DFT results

one Re atom on free-standing monolayer 1T-SnS2 with two S vacancies, one in each face and as close as they can be
functional: RPBE on r²SCAN+rVV10 geometries
remark: the same calculation in r2SCAN+rVV10 missed its lab check
ΔE at the most stable site, relative to an adatom on the defect-free sheet: -0.96 eV